Simulation summary

Compound	Space group	Case	Functional	Remark	Result
Pb3SnSe3S	Cm	-	HISS	doubtful: the cells may differ in a second way, such as a distortion that only some of them made, so their differences needn't come from the stated change	calculated E_gap 0.76 eV
Fe3MoAl2	P3m1	-	HSE	-	density of states within about 0.4 eV of the Fermi energy 0.383 states/eV per atom; spin polarization near the Fermi level 30.01 %; Hill shear modulus 49.82 GPa; Hill-averaged Young's modulus 133.7 GPa; largest normal-mode wavenumber at the simulation cell's Brillouin-zone center 394.0 cm^-1; maximum spin magnetic moment on a single atom 3.013 μ_B
Pt3S2	R32	-	r2SCAN-L	-	average volume per atom 17.5 Å^3/atom
TiAu3	R-3m	-	PBEsol+DMFT	-	calculated E_gap 0.00 eV
Ag2In	Pmmn	-	mBEEF	-	density of states within about 0.2 eV of the Fermi energy 0.262 states/eV per atom
Ba2MgIn3	Cm	-	r²SCAN	-	length of lattice vector a 12.29 angstrom; cell parameter along the b axis 5.234 angstrom; c 8.632 angstrom; volumetric mass density 5.384 g/cm^3; ⟨d_NN⟩ 3.210 angstrom; conventional unit cell angle β 134.4 degrees
NbPt3	Pm-3m	-	PET-OMat-S (machine-learned potential)	-	polycrystalline longitudinal elastic wave velocity v_l 4.477 km/s; shear sound speed (polycrystalline) 2.122 km/s; Debye characteristic temperature from elastic data 282.0 K
Zn6SeTe5	Pmm2	-	PET-MAD-S 1.6 (machine-learned potential)	without LO-TO splitting	highest optical phonon frequency at Γ 211 cm^-1
Tl3Ga3S3Te2Se	P31m	-	DFT-LDA	-	heat of formation -0.28 eV/atom
CdSnS2	C2/m	-	HSE	-	average volume per atom 22.5 Å^3/atom
Li2InCl3	P-4m2	at 4 GPa	BEEF-vdW	-	average volume per atom 21.1 Å^3/atom
Ba3Lu2O7	I4/mmm	-	r²SCAN	-	frequency of the lowest Γ-point optical mode (negative values denote imaginary frequencies) 59.47 cm^-1
WB2	R-3m	-	r²SCAN	-	density of states within about 0.2 eV of the Fermi energy 0.118 states/eV per atom; Hill shear modulus 253.0 GPa; Hill-averaged Young's modulus 601.7 GPa; elastic stiffness c11 572.8 GPa; elastic stiffness c12 181.2 GPa; elastic stiffness c13 125.1 GPa
YScAg4	C2/m	-	GGA-PBEsol	-	incompressibility 95 GPa
InGeSb	Cm	-	HSE	-	incompressibility 39 GPa
Na2MgSiSe4	I-42m	-	PBEsol+D4	doubtful	electron effective mass 0.43 m_0